Calculated properties

crystal; space group; functional; E_f [eV atom⁻¹]; lab value
orthorhombic LuLiK₂As₂; #72; r2SCAN+rVV10; -0.97; -
InTiSe2; R3m; DFT-r2SCAN; -0.96; -
monoclinic Ta₄TiBa₃O₁₅; #7; DFT-r2SCAN; -3.30; -
hexagonal In₂S₃ (diindium trisulfide); #169; r2SCAN+rVV10; -0.73; In2S3 (I41/amd): formation enthalpy -82.8 kcal/mol, or -0.718 eV/atom (Knudsen mass spectrometry)
orthorhombic Zn₃Au₄Cu₄; #71; DFT-r2SCAN; -0.13; -
orthorhombic Ti₄SrN₆; #63; DFT-r2SCAN; -1.61; -
cubic NbNpRb₂O₆; #225; DFT-r2SCAN; -2.81; -
tetragonal Mg₂BaGe; #129; DFT-r2SCAN; -0.39; -
HfTiTa2B4; Pmm2; DFT-r2SCAN; -0.85; -
cubic Ir₃La₃Sb₄; #220; DFT-r2SCAN; -0.89; -
RaPdPoO6; P312; DFT-r2SCAN; -1.25; -
Ra2CuCl6; P21/c; r2SCAN+rVV10; -2.23; -
orthorhombic GaZnRh; #47; DFT-r2SCAN; -0.51; -
tetragonal CuScAs₂; #139; DFT-r2SCAN; -0.76; -
tetragonal CuSr₂O₂ICl; #107; r2SCAN+rVV10; -2.22; -
Ba3ZnU2O9; P-3m1; r2SCAN+U; -3.22; -
rhombohedral Rh₃FeLi₂O₈; #166; r2SCAN+U; -1.41; -
hexagonal FeNbB₄; #191; DFT-r2SCAN; -0.38; -
Ag2AuGa; Pnma; DFT-r2SCAN; -0.07; -
monoclinic Zr₄BTe₄; #12; DFT-r2SCAN; -1.05; -
tetragonal Fe₂Sr₂BaO₆; #139; r2SCAN+U; -2.50; -
orthorhombic ordered TiGa₀.₇₅Al₀.₂₅; #47; DFT-r2SCAN; -0.51; -
monoclinic In₂CdI₂Br₂; #12; r2SCAN+rVV10; -0.70; -
orthorhombic TiFeBiPbO₆; #44; r2SCAN+U; -2.03; -
cubic ordered Ta₀.₅Nb₀.₅Co₂; #216; DFT-r2SCAN; -0.09; -
triclinic NbCr₃Ag₂S₈; #1; DFT-r2SCAN; -0.86; -
Cs2SrVCl6; Fm-3m; r2SCAN+U+rVV10; -2.29; -
orthorhombic Co₂HfY₂; #71; DFT-r2SCAN; -0.07; -
monoclinic GaZn₃Mn; #15; DFT-r2SCAN; -0.03; -
orthorhombic UP₂O₇; #33; r2SCAN+U; -2.89; UP2O7 (α, Pa-3): formation enthalpy -2852 kJ/mol (298 K)
tetragonal BiTiZr; #139; DFT-r2SCAN; -0.36; -
orthorhombic Sn₂AlInBa₃; #44; DFT-r2SCAN; -0.69; -